Simulation summary

Q: What does rev-vdW-DF2 give for AgS<sub>4</sub>SrTa [P2<sub>1</sub>/m] (remark: doubtful: it includes the strain energy of another functional's geometry)?
A: The formation energy from the elements is -1.2 eV atom⁻¹.

Q: What does PET-OMat-S (machine-learned potential) give for Rb2CaSn2Se4 [C2/m]?
A: The formation energy from the elements is -1.1 eV atom⁻¹.

Task: estimate the DFT (PBEsol) result for Ti2CuAl3 [P3m1].
Answer: formation energy from the elements -0.2 eV atom⁻¹

Task: estimate the MACE-MPA-0 (machine-learned potential) result for NbRu6Al5 [Immm].
Answer: formation energy from the elements -0.7 eV atom⁻¹

Task: estimate the SevenNet-l3i5 (machine-learned potential) result for CdCu<sub>2</sub>In<sub>2</sub>Se<sub>5</sub> [Cm].
Answer: formation energy from the elements -0.5 eV atom⁻¹

Q: What does PET-OMat-S (machine-learned potential) give for IrMg<sub>6</sub>Zn [I4/mmm]?
A: The formation energy from the elements is -0.1 eV atom⁻¹.

Q: What does r2SCAN meta-GGA give for Ga<sub>4</sub>SSe<sub>2</sub>Te [Pm] (remark: doubtful: it includes the strain energy of another functional's geometry)?
A: The formation energy from the elements is -0.6 eV atom⁻¹.

Task: estimate the SevenNet-0+D3(BJ) (machine-learned potential) result for GeSiSn<sub>2</sub> [P2<sub>1</sub>/m].
Answer: formation energy from the elements 0.1 eV atom⁻¹